Computed values

Within RPBE + transition-state theory with a kT/h prefactor, the •Si≡O3 defect near the interface of SiO2 on Si-strained Si0.5Ge0.5(001) (3.6 Å into the amorphous SiO2 from interface 2, total charge 0, reaction: Si-Cl + H2O → Si-OH + HCl) (remark: one path at one site in one model; not checked against measurements) is found to have a log10 of the backward rate constant in s⁻¹, including ZPE correction, at 125 °C of -4.2 and a log10 of the backward rate constant in s⁻¹, including ZPE correction, at 400 °C of 3.0.
Within r2SCAN+rVV10, the reaction N-TaCl4* + NH2 → N-TaCl3(NH2)* + Cl (ligand's substitution by a radical; following N-H* + TaCl5 → N-TaCl4* + HCl; the grafted Ta is bonded to one N of the surface) on θ-TaN(0001) terminated by a full layer of NH at the sites of the next N layer (cell cross-section 0.89 nm² parallel to the surface) (remark: not checked against measurements; its electronic state is in doubt) is found to have a ΔE_ads before reaction (negative if bound) of -1.10 eV, an overall reaction energy, from separated reactants to separated products of 0.45 eV, a pre-desorption reaction energy, from separated reactants to adsorbed products of -1.74 eV and an energy required to desorb the gaseous product of 2.19 eV.
an isolated slab with 6 metal-atom layers built from bulk non-polar Pbcn ZrO2 in the (100) orientation (planes indexed using lattice constants 5.0, 5.6, 5.2 Å, surface oxygen replaced by NH, 1 on each face of the 29 Å² cell) was studied in r2SCAN on r2SCAN+rVV10 geometries (remark: not checked against measurements; the Pbcn crystal isn't quite a minimum; the bare film is only metastable; it may have no barrier to the lower form; only metastable), where its ΔE per O → NH substitution vs. the bare slab (NH3 in, H2O out, negative if favorable) equals 0.922 eV.
Within r2SCAN+rVV10, the band of the O-H stretch of hydrogen-bonded OH bonded to Si (the higher in wavenumber of 2 such; one mode per cell) at the reacting site before the step (O)2Hf(NEtMe)2* + H2O → (O)2Hf(NEtMe)(OH)* + HNEtMe (earlier: Hf(NEtMe)4 binds at O-H and loses NEtMe as HNEtMe, then the grafted group loses NEtMe as HNEtMe to another O-H) on amorphous SiO2 with 4.1 OH per nm² (1.5 nm² cell) (remark: one small patch, and a learned potential made the glass) is found to have a mean length of the bonds involved in the stretch of 0.971 angstrom, a longitudinal interatomic force constant (Cartesian IFC) of the bond of 44.7 eV/Å² and a H···O hydrogen-bond length of 1.83 angstrom.
The band of the bend of OH bonded to two Al (the highest in wavenumber of 4 such; 4 modes per cell) at the reacting site after the step O-H* + MoF6 → O-MoF5* + HF on hydroxylated alpha-Al2O3 (0001) carrying 15.3 × 10¹⁴ bridging OH/cm² (cell covering 1.4 square nanometres) was studied in DFT (PBEsol) (remark: not checked against measurements; the product may have lower forms), where its IR band intensity per simulation cell (electric field along the surface normal) equals 34 km/mol.
F substituting for O adjacent to Y substituting for Zr in ordered Hf0.5Zr0.5O2 (space group Pc) (polar orthorhombic phase, Hf and Zr in alternate (001) planes, charge +1, spin 1/2, on the O site with 1 Hf and 2 Zr at a mean 2.11 Å, about C1 symmetry, nucleus: F with 1 Hf at 2.17 Å, 1 Y at 2.20 Å, 1 Zr at 2.27 Å and 1 O at 2.41 Å, part of the defect, 3.18 Å from the atom with the most spin) was studied in HSE06 hybrid DFT (remark: a lower, rearranged state exists; in a test radical the isotropic part was over 25% off the all-electron value), where its principal value of A(¹⁹F) with the smallest magnitude equals -1.75 MHz, its ¹⁹F hyperfine A-tensor eigenvalue with the second-largest absolute value equals 2.19 MHz, its largest-magnitude principal value of the ¹⁹F hyperfine tensor equals -2.90 MHz and its core-polarization contribution to the isotropic ¹⁹F hyperfine constant equals 0.03 MHz.
Within ωB97X-D3(BJ), the gas-phase abstraction Cu(iPr-amd) + O → Cu(CH3CH(CH3)NC(CH3)NC(CH3)CH3) + OH (iPr-amd: N,N'-diisopropylacetamidinate) is found to have a Δ‡S at 298 K and 1 bar (triplet path, vs. separated reactants) of -135.8 J/(mol K) and a change in zero-point energy on going from the free reactants to the triplet transition state of -8.5 kJ mol⁻¹.
a single Ir adatom on monolayer 1T-HfS2 was studied in r2SCAN+rVV10, where its shortest distance to an S atom at the transition state of the lowest-barrier hop equals 2.25 angstrom, its perpendicular height at the transition state for the most favourable hop, referenced to the clean surface's highest atom equals 0.04 angstrom, its Bader charge at the transition state for the most favourable hop equals -0.20 e and its abs(μ_spin) on the adatom (Hirshfeld, easiest-hop saddle) equals 0.50 μ_B.
Within r2SCAN+rVV10 on rescaled r2SCAN geometries, an interstitial O atom in trigonal W2C (space group P-31m) (H2O and H2 partial pressures of 1 bar each, compound formation neglected) (remark: not checked against measurements) is found to have a log10 of the equilibrium concentration of dissolved O in atoms per host atom at 100 °C of -25.7, a log10 of the equilibrium concentration of dissolved O in atoms per host atom at 400 °C of -15.4 and a log10 of the equilibrium concentration of dissolved O in atoms per host atom at 800 °C of -10.4.
Within rev-vdW-DF2, the band of the bend of CH bonded to two C and Si (mixed with the C-C stretch of CH bonded to two C; the 2nd highest in wavenumber of 3 such; one mode per cell) at the reacting site after the step Si-H* + CoCp2 → Si-C5H5* + CoH(C5H5) on Si(100)-(2×1), with one H on each dimer atom (1.2 nm² cell) (remark: not checked against measurements; the product may have lower forms) is found to have an IR band intensity per simulation cell (electric field along the surface normal) of 0.8 km/mol.
a single Co atom adsorbed on Cu(111) at a biaxial strain of −3% was studied in transition-state theory on r2SCAN+rVV10 (remark: not checked against measurements; only a scale, as the barrier is under 3 kT), where its hopping rate per path in the easiest direction at 25 °C equals 1.3e+12 s⁻¹, its hopping rate per path in the easiest direction at 100 °C equals 1.4e+12 s⁻¹, its hopping rate per path in the easiest direction at 250 °C equals 1.6e+12 s⁻¹ and its hopping rate per path in the easiest direction at 400 °C equals 1.7e+12 s⁻¹.
the reaction Rh(acac)(CO)2* → Rh(CO)2* + acac* on Rh(211) precovered with 1.7 acac per nm² (1.78 nm² cell, acac: acetylacetonate) was studied in harmonic transition-state theory on rev-vdW-DF2 (remark: this method missed its lab check on clean surfaces' barriers; any barrier to entering the layer is left out; may be too fast, as any rise to the separated fragments isn't counted), where its log10 of the reactive sticking probability at 300 °C, assuming no blocking by the layer equals 0.0.
Mo_Ru substitution at the Σ3 (111)[1-10] STGB in CsCl-type RuAl (areal solute density 1.62 atoms/nm²) was studied in DFT (PBEsol) (remark: not checked against measurements), where its E_seg at the most stable site vs. the same site type in bulk RuAl (negative if bound) equals -0.77 eV.
Within DFT (PBEsol), the band of the symmetric Mo-O stretch of O bonded to Ga and Mo (one mode per cell) at the reacting site after the step MoO2Cl2 → MoO2Cl* + Cl* on bare (110) surface of GaAs (cell covering 1.4 square nanometres) (remark: the product may have lower forms) is found to have a mean length of the bonds involved in the stretch of 1.732 angstrom.
The recoil ejection of F from the surface of monoclinic HfO2(-111), bare before 1.5 nm⁻² of HF was added (primary knock-on atom F, 0.07 Å deeper than the outermost atom, 1 F–Hf bond to the slab, directed along the normal toward vacuum, 1.31 nm² cell, 0 K) was studied in r2SCAN meta-GGA (remark: on a coarse k-mesh that may miss the band edges), where its theoretical band gap Eg of the slab prior to recoil equals 4.58 eV.
a Ge dangling bond (backed by three O) near the interface of GeO2 on Ge(001) (3.7 Å into the amorphous GeO2 from interface 2, total charge 0, reaction: Ge• + H2O → Ge-OH + H) was studied in r2SCAN meta-GGA (remark: one path at one site in one model; the released atom ends up bonded, not free; the reactants have a lower arrangement; not checked against measurements), where its forward reaction barrier equals 1.64 eV and its energy of the final state relative to the initial state equals 0.07 eV.
Within r2SCAN+rVV10, the Cr(001)/P4mm-PbZr0.5Ti0.5O3(001)/Cr(001) junction in short circuit (17 cation planes thick, ending in PbO, ordered alloy, bcc Cr strained to fit the film, abrupt single-domain model, planes counted from the interface that the polarization points away from) (remark: not checked against measurements) is found to have an average cation Bader charge in cation layer 7 of 1.40 e, an average cation Bader charge in cation layer 8 of 2.45 e, an average cation Bader charge in cation layer 9 of 1.40 e, an average cation Bader charge in cation layer 10 of 2.45 e, an average cation Bader charge in cation layer 11 of 1.40 e and an average cation Bader charge in cation layer 12 of 2.45 e.
Within r2SCAN meta-GGA, TiO2 (space group P42/mnm) (rutile-type structure, in shear on (010) along [001], other stresses relaxed) (remark: this method missed its lab check; in r2SCAN an instability sets in before the peak) is found to have a theoretical strength in shear τth (first local maximum of the Cauchy stress) of 29.5 GPa and a ratio of ideal shear strength to shear modulus of 0.230.
The reaction Y* + 3 HCl(g) + THF(g) → Y vacancy holding 3 H + YCl3(THF)(g) at a top Y atom (originally bonded to 5 O) on bare bixbyite Y2O3(111) (1.94 nm² cell) was studied in rev-vdW-DF2//r2SCAN+rVV10 (remark: not checked against measurements), where its total reaction energy per atom removed equals -1.58 eV.
Within rev-vdW-DF2, SiF4 adsorbed on Ru/Si-terminated CsCl-type RuSi(110) precovered with 14.4 Si per nm² (0.97 nm² cell) is found to have a total net Bader charge summed over the adsorbate atoms of -0.05 e, an adsorbate-induced work function change of 0.03 eV and a harmonic ν_max of the adsorbate of 980 cm⁻¹.
The reaction C2H5* + H* → C2H6(g) (recombinative desorption) at two bonded surface atoms (In-C2H5 and N-H) on otherwise clean InN(11-20) surface (cell cross-section 1.40 nm² parallel to the surface) was studied in transition-state theory on r2SCAN+rVV10 (remark: this method missed its lab check on barriers), where its log10 of the rate constant in s⁻¹ at 400 °C equals -0.1, its log10 of the rate constant in s⁻¹ at 550 °C equals 2.2 and its log10 of the rate constant in s⁻¹ at 700 °C equals 3.9.
interstitial fluorine near the interface between amorphous HfO2 and the underlying amorphous InGaZn4O7 (1.9 Å into the amorphous HfO2 from interface 1, bonded to 3 Hf at charge +1, bonded to 4 Hf at charge -1, Fermi level at the VBM of amorphous InGaZn4O7, against F2 molecules) was studied in HSE06 hybrid DFT (remark: one site in one model; includes a wider rearrangement of the stack; the defect moves or rebonds away from this site; not checked against measurements), where its ΔHf (q = +1) equals -2.96 eV.
Within HSE06 on r2SCAN geometries, a Zn atom (bonded to 4 O; 2.46 Å from the defect) at interstitial H (charge +1; as a hydroxyl; nearest metals Zn at 2.4 Å, Zn at 2.4 Å, Zn at 2.5 Å, Zn at 2.6 Å and In at 2.6 Å) in amorphous In-Zn oxide (In:Zn = 1:2) (remark: such values missed their lab check; a learned potential made the glass) is found to have a ⁶⁷Zn quadrupolar coupling constant C_Q of -22.3 MHz.
Within r2SCAN meta-GGA, substitutional magnesium on an tungsten site in a-W50Si20N30 (averaged over sites) (remark: not checked against measurements; a learned potential made the glass; only 2 sites gave a value; sites were chosen for an easy hop of the host's atom) is found to have an impurity–vacancy binding energy with a neighboring V_W (positive values mean attraction) of 0.33 eV and a vacancy-hop activation energy relative to W self-diffusion (migration barrier difference minus binding energy) of -1.87 eV.
Within r2SCAN with a full core hole, an O atom (neighbours Ga at 1.86 Å (which has 4 O), Zn at 2.15 Å (5 O), In at 2.19 Å (5 O), In at 2.23 Å (6 O); 3.33 Å from the defect) at an O vacancy (charge 0; the missing O was bonded to 2 In and 2 Ga; nearest metals Ga at 1.7 Å, In at 1.9 Å, Ga at 2.6 Å, In at 2.7 Å and Ga at 3.6 Å) in amorphous mixed oxide of indium, gallium and zinc in the atomic proportions 2:3:1 (remark: such values missed their lab check; a learned potential made the glass) is found to have an O K-edge absorption onset shift relative to the same atom without the defect of 0.21 eV and an O K-edge XAS centroid shift vs. the same atom in the defect-free structure of 0.11 eV.
Within RPBE on rescaled r2SCAN geometries, a freestanding 1.1-nm-thick (100)-oriented thin film of cubic Al2Au (space group Fm-3m) (7 atomic planes, both outermost planes Al, [011] transport at 300 K) (remark: not checked against measurements) is found to have a ballistic conductance per width G/W at -0.2 eV relative to the Fermi level of 11.5 G₀/nm, a ballistic conductance per width G/W at -0.1 eV relative to the Fermi level of 11.1 G₀/nm, a ballistic conductance per width G/W at +0.1 eV relative to the Fermi level of 10.5 G₀/nm and a ballistic conductance per width G/W at +0.2 eV relative to the Fermi level of 10.3 G₀/nm.
An interstitial Ag atom in cubic TiSrO3 (space group Pm-3m) was studied in G0W0@r2SCAN + r2SCAN relaxation energies (remark: a lower state may be missing; less sure for a partly filled d or f shell; the host's gap is unsure; not converged with the cell's size; not checked against measurements), where its (3+/2+) triple donor level above the valence band equals 0.98 eV and its (2+/+) double donor level above the valence band equals 1.38 eV.
Migration of the Ge_Si–Vac_Si pair in zinc blende SiC (path: the lowest for long-range travel, charge -1) was studied in HSE06 hybrid DFT (remark: a change of spin could lower the barrier; a rival form or path lies close; not checked against measurements), where its migration volume (positive if pressure raises the barrier) equals 0.3 Å^3, its dE_m/dε for in-plane biaxial strain, (001) plane (ε > 0 in tension, min. over orientations) equals -98 meV/%, its highest slope of migration energy vs. tensile biaxial strain in the (001) plane among hop orientations equals 138 meV/%, its lower limit over orientations of the slope of hopping barrier versus tensile strain, uniaxial loading along [110] equals -52 meV/% and its maximum strain derivative of the migration barrier over orientations, uniaxial stress along [110] (tensile strain positive) equals 125 meV/%.
Within binary-encounter-Bethe (BEB) theory on G0W0 levels//ωB97X-D3(BJ), gaseous C2F3Cl (name: chlorotrifluoroethylene) (remark: not checked against measurements) is found to have a total ionisation cross section σ_ion for 12 eV electrons of 0.170 Å², a total ionisation cross section σ_ion for 15 eV electrons of 0.664 Å², a total ionisation cross section σ_ion for 20 eV electrons of 2.09 Å², a total ionisation cross section σ_ion for 30 eV electrons of 5.07 Å², a total ionisation cross section σ_ion for 50 eV electrons of 8.20 Å² and a total ionisation cross section σ_ion for 70 eV electrons of 9.34 Å².
Within binary-encounter-Bethe (BEB) theory on G0W0 levels//ωB97X-D3(BJ), gaseous SnMe2I (name: iododimethyltin) (remark: not checked against measurements) is found to have a Maxwell-averaged electron ionisation rate coefficient ⟨σv⟩ at Te = 2 eV of 1e-15 m³/s, a Maxwell-averaged electron ionisation rate coefficient ⟨σv⟩ at Te = 3 eV of 6.6e-15 m³/s, a Maxwell-averaged electron ionisation rate coefficient ⟨σv⟩ at Te = 5 eV of 3.5e-14 m³/s and a Maxwell-averaged electron ionisation rate coefficient ⟨σv⟩ at Te = 10 eV of 1.5e-13 m³/s.
Within r2SCAN with a full core hole, an O atom (neighbours Zn at 1.93 Å (which has 4 O), Zn at 1.97 Å (4 O), Zn at 2.01 Å (5 O), Zn at 2.01 Å (4 O)) in amorphous In-Ga-Zn oxide (In:Ga:Zn = 1:1:4) (defect-free, quenched sample 5, 1 eV broadening, energy scale calibrated to ZnO's measured peak) (remark: not checked against measurements; a learned potential made the glass) is found to have a σ_peak (O K-edge absorption, 1st of 3 peaks) of 0.76 Mb, an O K-edge XAS peak cross-section (peak 2 of 3) of 0.78 Mb and a maximum cross-section of the 3rd of 3 peaks in the O K-edge absorption spectrum of 0.79 Mb.
atomic oxygen adsorbed on molybdenum (110) with iodine preadsorbed at 6.2 atoms/nm² (1.12 nm² of surface per periodic cell) was studied in rev-vdW-DF2, where its total net Bader charge summed over the adsorbate atoms equals -1.07 e, its adsorbate-induced work function change equals 0.04 eV and its harmonic ν_max of the adsorbate equals 496 cm⁻¹.